Q: What does AM05 give for ordered Zn0.5Hg0.5PbO3 (R3)?
A: The energy of mixing from ZnPbO3 and HgPbO3 in the R3c structure is 8.947 meV/atom.